r2SCAN+U predicts that Cu2MnTi3(PO4)6 in P1 has a DOS at E_F of 0.22 per eV per atom.

r2SCAN+U gives CrVMoO7 in P-1 (evaluated at temperature T = 300 K) a lattice thermal conductivity of 3.2 W/(m·K), a κ_lat without phonon-isotope scattering of 3.3 W/(m·K), a lattice thermal conductivity of a polycrystal with 100 nm grains of 2.7 W/(m·K), a lattice heat diffusivity of 1.5 mm²/s and a heat-capacity-weighted anharmonic phonon linewidth as a percentage of frequency of 2.0.

r2SCAN+rVV10 with HSE06 band edges predicts that NiSi(001) (Pnma)/BiVO4(010) (Pbcn) (remark: this method failed a lab check: a barrier's change between two metals on one substrate) has an n-SBH of 0.40 eV.

r2SCAN with HSE06 band edges gives a W/CdZnTe2(001) stack (remark: this method failed a lab check: a barrier's change between two contacts on one III–V crystal; this method failed a lab check: a barrier's change between two nitrides or other such compounds on Si or Ge) an n-SBH of 1.00 eV and a p-SBH of 0.47 eV.

r2SCAN+SOC predicts that CrMn2Co in P4/mmm has a Cr orbital magnetic moment (spin quantization axis along c) of -0.012 μB, a Mn orbital magnetic moment (spin quantization axis along c) of 0.010 μB, an orbital moment of Cr for a-axis magnetisation of -0.013 μB and an orbital moment of Mn for a-axis magnetisation of 0.010 μB.

DFT (r2SCAN) predicts that Ba2SrCaNi in P4/mmm has a modulus of the strontium nuclear quadrupole coupling e²Qq/h of 7.89 MHz and a highest ν_NQR(Sr) of 1.32 MHz.

r2SCAN with HSE06's shift predicts that melt-quenched amorphous Sb0.47Te0.29S0.24 (remark: a learned potential made the glass; this method failed a lab check: Tauc gap, between like materials) has a calculated Tauc gap of 0.783 eV.

r2SCAN with HSE06 band edges predicts that interstitial O in Ca4Si2O7F2 in P21/c has a (+2/+1) charge transition level above the VBM of 0.34 eV.

hybrid DFT (HSE06) predicts that a B-site vacancy in CaB2C2 in I4/mcm (remark: further charges may be stable) has a (+3/+1) charge transition level above the VBM of 0.41 eV, a (+3/+1) charge transition level below the CBM of 0.58 eV, a (+1/0) charge transition level above the VBM of 0.97 eV and a donor ionization energy (+1/0) of 0.03 eV.

DFT (r2SCAN) predicts that SrMg3Au in P2_1/m has a modulus of the gold nuclear quadrupole coupling e²Qq/h of 244 MHz and a highest ν_NQR(Au) of 135 MHz.

HSE06+SOC gives holes in Bi4Te3S3 in R3m a max. power factor/τ (Seebeck magnitude ≥ 100 μV/K, T = 300 K) of 2.6 ×10¹⁰ W/(m K² s) and a max. power factor/τ (Seebeck magnitude ≥ 100 μV/K, T = 600 K) of 4.4 ×10¹⁰ W/(m K² s).

DFT (r2SCAN) predicts that the 193Ir Mössbauer spectrum of Rh2IrIn3 in Cmmm has a nuclear quadrupole splitting of Ir of -0.28 mm/s, an electric field gradient V_zz at Ir of -1.75 ×10²¹ V/m² and an iridium electric field gradient (EFG) asymmetry parameter of 0.47.

r2SCAN with HSE06 band edges gives interstitial O in BaNb2O6 in Pbam a classical nonradiative multiphonon (NMP) barrier for electron capture in charge state -1 of 0.14 eV.

DFT (r2SCAN) gives ZrTiC in Pmmn a N(E_F) of 0.41 per eV per atom and an unenhanced Sommerfeld coefficient γ of 2.88 mJ/(mol K²).

r2SCAN+rVV10 gives Cs6I5 in C2/m an electron occupation of the 5p subshell per cesium atom of 6.0, a mean energy of the filled cesium 5p states measured from the valence band edge of -10.67 eV, an electron occupation of the 5p subshell per iodine atom of 5.8 and a mean energy of the filled iodine 5p states measured from the valence band edge of -4.13 eV.

r2SCAN+SOC predicts that KVCl2F2 in Cmmm has a magnetocrystalline anisotropy energy per unit volume of 0.054 MJ/m³ and a magnetic anisotropy ΔE of 0.041 meV per magnetic atom.